We ran rev-vdW-DF2 on the reaction Rh(EtCp)(chd)* + O* → Rh(EtCp)* + cyclo[CH(O)CHCH2CH2CHCH]* on Rh(211) precovered with 7.9 O per nm² (1.78 nm² cell, chd: 1,3-cyclohexadiene) (remark: this method missed its lab check on clean surfaces' barriers; the layer rearranges into a higher form than its reference, and a lower one may exist; an adsorbate's ring lies on the surface, and has nearly left its metal; the barrier may be too high, as the path starts above the reactants' lowest state; the barrier may be too low, as DFT didn't follow the whole path; DFT didn't follow the whole path) and found that its activation barrier from the separately adsorbed reactants is 2.93 eV. We ran optB88-vdW//rev-vdW-DF2 on the reaction Ru(Me-amd)2(CO)2* + H* → Ru(Me-amd)(CO)2* + HMe-amd* on Ru(0001) (HMe-amd: N,N'-dimethylacetamidine, Me-amd: N,N'-dimethylacetamidinate) (remark: the same calculation in rev-vdW-DF2 missed its lab check; the saddle is only one stage's, and another may be higher; the barrier may be far too high, as the path may not begin at the reactant's lowest pose; DFT didn't follow the whole path) and found that its activation barrier from the separately adsorbed reactants is 1.92 eV.